First-principles data

Formula & Case & Method & Remark & Result \\
\hline
reaction Si2Cl6* → 2 SiCl3* on Ni/Si-terminated NiSi(111) precovered with 5.2 Cl per nm² & 1.16 nm² cell & harmonic transition-state theory on r2SCAN+rVV10//rev-vdW-DF2 & the same calculation in rev-vdW-DF2 missed its lab check on clean surfaces' barriers; the search may have missed a lower arrangement of the layer; only an estimate, as no saddle converged; may be too fast, as any rise to the separated fragments isn't counted & decadic logarithm of the forward rate coefficient in s⁻¹ at 200 °C -17.9; decadic logarithm of the forward rate coefficient in s⁻¹ at 300 °C -12.8; decadic logarithm of the forward rate coefficient in s⁻¹ at 400 °C -9.2; log10 γ (reaction probability per gas-phase collision with the surface, no blocking by the layer, 300 °C) -25.6 \\
aqueous [Bi(C6H4O7)(H2O)3]⁻ ion & distorted pentagonal pyramidal, singlet, ligand bound by 1 alcohol O and 2 carboxyl O; ligand, in any protonation state: citrate & B3LYP-D4/C-PCM with no outer waters & - & O–H distance for the bond involving the most positive hydrogen atom 0.971 Å; ZPVE 467.5 kJ mol⁻¹; coordination number of bismuth 6 \\
Mo/o-ZrO2/Mo stack in short circuit ((001)-oriented Pca2_1 film, (110)-oriented metal) & 8 cation planes thick, bcc Mo strained to fit the film, abrupt single-domain model, polarization counted from cubic fluorite, with 1 O removed for each outermost cation at its top interface, polarized away from the top interface, at the interface that the polarization points toward & r2SCAN+rVV10 & not checked against measurements; the film reconstructed here & interfacial O–Mo contact density (O in the film, Mo in the electrode) 12.5 per nm²; minimum distance between O in the film and Mo in the electrode 2.10 Å; average O–Mo contact length (O in the film, Mo in the electrode) 2.18 Å; interfacial Zr–Mo contact density (Zr in the film, Mo in the electrode) 27.5 per nm²; minimum distance between Zr in the film and Mo in the electrode 2.79 Å; average Zr–Mo contact length (Zr in the film, Mo in the electrode) 3.21 Å \\
Ga2O3 (amorphous) & Ga atom (bonded to 4 O at 1.78 to 1.93 Å), defect-free, quenched sample 7 & HSE06 on r2SCAN geometries & such values missed their lab check; a learned potential made the glass & gallium-71 quadrupolar coupling C_Q 25.8 MHz \\